AuPt4 (C2/m, #12); PBEsol; average DOS within approximately ±0.2 eV of the Fermi level: 1.430 states/eV per atom
MgRh5 (R32), at 3 GPa; SCAN+rVV10; average DOS within approximately ±0.2 eV of the Fermi level: 1.293 states/eV per atom
NiTe (Cmcm), on the lattice of PtTe; HSE06; average DOS within approximately ±0.2 eV of the Fermi level: 0.487 states/eV per atom; mean Fermi velocity ⟨vF⟩: 5.377 10⁵ m/s
ZnAuPt (I4mm, #107); LDA; average DOS within approximately ±0.2 eV of the Fermi level: 0.271 states/eV per atom; mean Fermi velocity ⟨vF⟩: 9.996 10⁵ m/s
GaZn2AgBa (Imm2, #44), at 3 GPa; r²SCAN+SOC; average DOS within approximately ±0.2 eV of the Fermi level: 0.412 states/eV per atom
WAs2 (tungsten diarsenide) (C2/m, #12); r²SCAN+SOC; average DOS within approximately ±0.2 eV of the Fermi level: 0.343 states/eV per atom
PtPd (P-6m2); LDA; average DOS within approximately ±0.2 eV of the Fermi level: 1.953 states/eV per atom; mean Fermi velocity ⟨vF⟩: 2.861 10⁵ m/s
BiMgIn (F-43m, #216), at 3 GPa; WC; average DOS within approximately ±0.2 eV of the Fermi level: 0.293 states/eV per atom; mean Fermi velocity ⟨vF⟩: 7.135 10⁵ m/s
LaIn2Al2 (I4/mmm); LDA; average DOS within approximately ±0.2 eV of the Fermi level: 0.534 states/eV per atom
Cu2Zn3Y (Cmmm, #65); LDA; average DOS within approximately ±0.2 eV of the Fermi level: 0.487 states/eV per atom
Pt3Mg2Ca (P4/mmm, #123), on the lattice of CaMg2Au3; r²SCAN+SOC; average DOS within approximately ±0.2 eV of the Fermi level: 0.388 states/eV per atom
In2Al3N4Sb (R3m); HSE06; average DOS within approximately ±0.2 eV of the Fermi level: 0.075 states/eV per atom